DFT results

- am-InGaZnO₄, O atom (bonded to 2 In, 1 Ga and 1 Zn; 3.75 Å from the defect) at an O vacancy (charge +2; the missing O was bonded to 1 Ga and 3 Zn; nearest metals Zn at 2.1 Å, Zn at 2.6 Å, Zn at 2.7 Å, Ga at 2.9 Å and In at 3.5 Å): HSE06 on r²SCAN geometries (remark: such values missed their lab check; a learned potential made the glass) ¹⁷O quadrupole coupling C_Q (eQV_zz/h) 3.12 MHz
- [Al(HO₂)(H₂O)₅]²⁺(aq), octahedral, singlet, ligand bound by 1 O, protonated at O; ligand, in any protonation state: peroxide: ωB97M-V/SMD//B3LYP-D4 with no outer waters HOMO level -10.201 eV, lowest unoccupied MO energy (orbital may be spatially diffuse) 0.307 eV, Gibbs energy of solvation in a continuum solvent -998.3 kJ mol⁻¹, dipole moment (origin at the center of mass) 11.69 D
- loss of one F atom from adsorbed AlF₂I to the surface, forming AlFI* and F*, on Al-terminated Al₃Ta(110): harmonic transition-state theory on r²SCAN+rVV10//rev-vdW-DF2 (remark: the same calculation in rev-vdW-DF2 missed its lab check on barriers) 200 °C forward rate constant, log10(k/s⁻¹) 4.0, 300 °C forward rate constant, log10(k/s⁻¹) 5.6, 400 °C forward rate constant, log10(k/s⁻¹) 6.7, lg(k_rev/s⁻¹) at 300 °C, site-normalised, unit coverages 12.8, common logarithm of the reaction probability per molecule striking the surface from the gas at 300 °C 0.0
- monoclinic HfO₂ (P2₁/c), N incorporated on the O sublattice, charge 0, spin 1/2, on the O site with 3 Hf at a mean 2.08 Å, about C1 symmetry, nucleus: Hf with 6 O at 2.04 to 2.23 Å and 1 N at 2.10 Å, 2.1 Å from the atom with the most spin: PBEsol on HSE06 geometries (remark: this charge is never the stable one) net unpaired spin inside the atomic Voronoi polyhedron -0.001 electrons
- cubic Al (Fm-3m), {100}-microfaceted close-packed step (A step) on the (111) surface, one atomic layer in height, derived from (335) without reconstruction, steps separated by terraces of width 9.0 Å: GGA-PBEsol (remark: the same calculation in r2SCAN+rVV10 missed its lab check; not converged with the slab's thickness or the k-mesh) formation energy per step-edge period 266 meV, E_step per unit length 93.6 meV/Å
- tetragonal Y₃Au₂ (P4/mbm), structure optimized with r2SCAN: HSE06 + Boltzmann transport with a constant mean free path (remark: the same calculation in r2SCAN missed its lab check) Hall carrier density at 295 K from the absolute value of the average Hall coefficient 1.36 ×10²² cm⁻³, carrier Hall mobility normalised to a mean free path of 1 nm at 295 K 1.81 cm² V⁻¹ s⁻¹
- gas-phase dissociative ionization e⁻ + MoCl(PMe3)2 → MoCl(PMe3) + PMe3⁺ + 2 e⁻: ωB97M-V//ωB97X-D3(BJ) (remark: not checked against measurements) thermodynamic threshold energy at 0 K 8.72 eV
- amorphous InGaZnO_x (In/Ga/Zn molar ratio 2/1/2), O atom (neighbours Ga at 1.84 Å (which has 3 O), In at 2.17 Å (6 O), Zn at 2.19 Å (5 O), In at 2.34 Å (6 O); 3.02 Å from the defect) at an O vacancy (charge +1; the missing O was bonded to 2 Ga and 1 Zn; nearest metals Ga at 1.7 Å, Zn at 2.0 Å, Ga at 2.3 Å, Zn at 3.0 Å and In at 3.1 Å): HSE06 on r²SCAN geometries (remark: a learned potential made the glass; it may ionize in a larger cell; this form is never the stable one in HSE06) s-orbital spin population in the atom's PAW sphere 0.007 electrons, l = 1 projected spin population in the atom's PAW augmentation sphere 0.053 electrons
- thermal ALD of iridium on the Ir(111) surface by exposure to dicarbonyl(ethylcyclopentadienyl)iridium(I), O₂ and CH₃OH in that order, doses: 10 Pa for 2 s then 100 Pa for 10 s then 100 Pa for 10 s, with 5 s purges: a mean-field microkinetic model on rev-vdW-DF2 (worse than guessing on published processes) (remark: this model missed its lab check; the precursor already loosens a ligand as it lands; the model has no sink for the precursor's carbon, so any that stays limits growth; no growth of Ir, with solid C favoured; that may be false, as this functional puts deposition too far uphill) net Ir GPC at 100 °C 0.00 atoms/nm²
- unimolecular decomposition VO(OH)⁻ → OH + VO⁻ in vacuum: ωB97M-V//ωB97X-D3(BJ) (remark: not checked against measurements) 0 K dissociation energy 4.63 eV
- a-HfO₂ on monolayer WS₂, W atom (bonded to 6 S at 2.39 to 2.40 Å; 3.1 Å into the monolayer WS2 from the interface) in a stack: r²SCAN ΔSCF on HSE06+D3(BJ) geometries (remark: atoms' shifts narrowly missed their lab check; one small model of the interface) core-level W 4f binding-energy shift (relative to the mean line inside the monolayer WS2) 0.00 eV
- bare silicon (001) wafer surface, 2×1 reconstructed, reaction Si2H6(g) → Si2H5* + H* (dissociative adsorption; Si2H5 goes to the Ge atom and H to the Si atom) at the two atoms of one dimer (bare Si and bare Ge), A = 2.36 nm² per surface cell: transition-state theory on r²SCAN+rVV10 (remark: this method missed its lab check on barriers) log10 of the gas-surface reaction rate in s⁻¹ per free site at a reactant gas pressure of 1 Torr and 400 °C 3.5, log10 of the gas-surface reaction rate in s⁻¹ per free site at a reactant gas pressure of 1 Torr and 600 °C 3.0, log10 of the gas-surface reaction rate in s⁻¹ per free site at a reactant gas pressure of 1 Torr and 800 °C 2.7, log10 of the gas-surface reaction rate in s⁻¹ per free site at a reactant gas pressure of 1 Torr and 1000 °C 2.6, log10 of the rate coefficient in s⁻¹ for crossing the barrier out of the adsorbed state at 400 °C 9.6, log10 of the rate coefficient in s⁻¹ for crossing the barrier out of the adsorbed state at 600 °C 10.1
- SiO2 on Si(001), O atom (bonded to 2 Si at 1.63 Å with an angle of 130°; 3.1 Å from the defect's centre; 2.9 Å into the amorphous SiO2 from the interface) at a Si dangling bond (backed by three Si, a model of the Pb1 centre) with added NH2 (charge 0; 0.6 Å into the amorphous SiO2 from the interface) in a stack: HSE06 ΔSCF (remark: atoms' shifts narrowly missed their lab check; one small model of the interface) O 1s core-electron binding energy shift (ΔCEBE), zeroed at the interior average of the amorphous SiO₂ film without the defect -0.10 eV
- amorphous InGaZnO_x (In/Ga/Zn molar ratio 4/1/1), H atom (neighbours Zn at 1.90 Å (which has 4 O), In at 2.07 Å (5 O), In at 2.11 Å (5 O); nearest O at 2.57 and 2.65 Å) at an O vacancy holding two H (charge +2; as one H on metal and a hydroxyl; the missing O was bonded to 3 In and 1 Zn; nearest metals Zn at 1.9 Å, In at 2.1 Å, In at 2.2 Å, In at 2.4 Å and In at 3.6 Å): LAK on r²SCAN geometries (remark: such values missed their lab check, which had only other elements; a learned potential made the glass) nuclear quadrupole coupling constant C_Q of ²H -0.018 MHz, asymmetry parameter of the nuclear quadrupole interaction 0.73
- an isolated pair of neutral Mg and Pd atoms, lowest electronic state found, head-on collision, by centre-of-mass energy: scalar-relativistic MP2 (remark: not checked against measurements; less sure, as one determinant describes the pair poorly) minimum interatomic separation R_min in a collision at 1000 eV 0.510 Å
- sapphire (Al₂O₃), Ce incorporated on the Al sublattice, defect charge of +1: HSE cerium–oxygen distance for the 3 closest oxygen neighbors 2.05 Å, force constant k of the Ce–O stretch (3 nearest O atoms) 15.4 eV/Å², interatomic distance r between Ce and its 4th–6th closest O atoms 2.34 Å, bond-stretching force constant k between Ce and its 4th through 6th closest O atoms 3.3 eV/Å²